freestanding Hf<sub>0.5</sub>Zr<sub>0.5</sub>O<sub>2</sub> membrane with (011) faces and 8 cation layers, derived from the polar oIII polymorph (Pca2_1), polar axis c, Hf and Zr in alternate planes, at -3% biaxial strain, with 1 × (OH⁻ added on the positive face and H⁺ added on the negative face) per 35 Å² cell
functional: one-shot HSE06 on r2SCAN+rVV10 orbitals and geometries
remark: not checked against measurements; sensitive to the arrangement of H; the k-mesh can miss a band edge
electron affinity (EA) based on the bulk conduction band edge, on the face with positive polarisation charge: 2.11 eV
EA (bulk band edge, negative polar face): 1.21 eV

the gas-phase reaction Al(CH2CHCH2)Cl2 → AlHCl2 + CH2CCH2
functional: transition-state theory on CCSD(T)//PBE0-D3(BJ) with Lindemann falloff
remark: the same calculation in ωB97M-V missed its lab check on main-group rates; a bond opens before this saddle, over an unknown barrier
decadic logarithm of the maximum rate coefficient in s⁻¹ at 300 °C in 100 Pa of N<sub>2</sub>: -5.2

gas-phase dissociative ionization e⁻ + InH2(OSiMe3) → InH(OSiMe3)⁺ + H + 2 e⁻
functional: ωB97M-V//ωB97X-D3(BJ)
remark: not checked against measurements
reaction threshold energy from thermochemistry at 0 K: 9.69 eV

one N atom replacing one O atom in amorphous In-Ga-Zn oxide (In:Ga:Zn atomic ratio 5:1:3), O position, pre-defect bond distances (Å): 1.92 (Ga), 2.14 (Zn), 2.26 (In), 2.28 (In), E<sub>C</sub> − E<sub>F</sub> = 0, ref. ½N<sub>2</sub> and ½O<sub>2</sub>
functional: HSE06 hybrid DFT
remark: a learned potential made the glass; not checked against measurements, and a related check on crystals missed; one site in one model
formation energy of the defect in the +1 charge state: 4.94 eV
formation energy of the defect in the -1 charge state: 3.71 eV

SiH3Br adsorbed on Si-terminated Mo5Si3(110)
functional: rev-vdW-DF2
remark: this method missed its lab check
E<sub>ads</sub> (negative if bound): -1.35 eV
energy of formation from SiH<sub>4</sub>(g), HBr(g) and H<sub>2</sub>(g): -2.08 eV

amorphous Al<sub>2</sub>O<sub>3</sub> film surface with an areal OH density of 7.2/nm², reaction Mo(cht)(CO)3 → Mo(cht)(CO)2* + CO (Mo(cht)(CO)3 = tricarbonyl(cycloheptatriene)molybdenum) at a full inhibitor layer of aniline (bound by aniline + OH* → C6H6N* + H2O; 4.5 per nm²), less one molecule per cell,, 10 Pa gas pressure, 1.11 nm² cell
functional: transition-state theory on ωB97M-V//r2SCAN+rVV10
remark: not checked against measurements; from a constrained structure, not a true saddle; one patch of a glass that a learned potential made; the slab has a lower form; with estimated vibrations
log10 of the rate constant from the adsorbed state in s⁻¹ at 250 °C: -31.9

InGaZnO<sub>4</sub> quenched into the amorphous state at 3 K ps⁻¹, O atom (neighbours Ga at 1.86 Å (which has 4 O), Zn at 1.98 Å (5 O), Ga at 2.09 Å (6 O), In at 2.39 Å (3 O); 3.49 Å from the defect) at an O vacancy (charge 0; the missing O was bonded to 1 In, 1 Ga and 2 Zn; nearest metals In at 1.5 Å, Ga at 1.8 Å, Zn at 2.2 Å, Zn at 2.7 Å and Ga at 3.5 Å)
functional: r2SCAN meta-GGA
remark: not checked against measurements; a learned potential made the glass; includes a lasting rearrangement of the glass; with the core hole its sign may differ
initial-state O 1s core-level binding energy shift relative to the O average in the defect-free film: 0.25 eV
O 1s binding energy shift without final-state effects, relative to the same atom in the absence of the defect: 0.48 eV

fluorinated rutile TiO2(110), with 5.2 terminal F and 5.2 bridging F per nm², surface O atom (bonded to 3 Ti; 3.1 Å below the surface's top heavy atom; one of 6 alike)
functional: r2SCAN ΔSCF on r2SCAN+rVV10 geometries
remark: its lab check passed, but had no case like this; one of several forms of this termination; the surface is metastable, as it has a lower form
vacuum-referenced O 1s core-level binding energy calibrated against one experimental peak: 537.84 eV
ΔE<sub>B</sub>(O 1s) relative to the substrate line: 0.76 eV
initial-state part of BE(O 1s) − BE(substrate O 1s): 0.56 eV
core-hole screening contribution to the O 1s BE shift relative to the substrate signal: 0.20 eV